Formula; System; Theory; Remark; Cl(adsorbate)-Ir(surface) bond distance [Å]; Perpendicular height above the outermost heavy atom of the adsorbate-free substrate [Å]
Ir(111) with a quarter monolayer of O adsorbed at fcc hollows in a (2×2) pattern; Cl atom (bonded to 3 Ir of the surface) of reacted ClF3 (split into Cl (on Ir) and 3 × F (on Ir)), adsorption density 0.98 nm⁻²; r2SCAN+rVV10; other products may be lower; 2.50; 0.8